First-principles data

With r2SCAN+rVV10, we obtain for NaPu5Br12 (space group No. 12) a nearest neighbours (Pu–Br) of 2.96 Å and a nearest neighbours (Na–Br) of 2.98 Å.
Calculations on Cs2RbTlI4 (space group No. 10) with r2SCAN+rVV10 yield a nearest neighbours (Tl–I) of 3.55 Å, a nearest neighbours (Rb–I) of 3.62 Å and a nearest neighbours (Cs–I) of 3.77 Å.